Calculated properties

Within r2SCAN on HSE06 geometries, Si on Ga's site next to a vacancy of Ga in zinc-blende GaAs [F-43m] (charge -1, spin 1/2, about C1 symmetry, nucleus: As with 4 Ga at 2.45 to 2.48 Å, 4.08 Å from the atom with the most spin) (remark: the sign means little, as η is near 1) is found to have a ⁷⁵As nuclear quadrupole coupling constant of 7.39 MHz.